the splitting of surface-bound BH into boron and hydrogen adatoms on the (110) face of molybdenum precovered with 8.9 chlorine atoms per square nanometer (slab area 1.12 × 10⁻¹⁴ cm² per cell) was studied in r2SCAN+rVV10//rev-vdW-DF2 (remark: the same calculation in rev-vdW-DF2 missed its lab check on clean surfaces' barriers; the surface itself rearranges; the layer rearranges into a higher form than its reference, and a lower one may exist; an adsorbed atom has sunk below the surface; the barrier may be too high, as the path starts above the reactants' lowest state), where its E_TS − E(separately adsorbed products) equals 0.48 eV.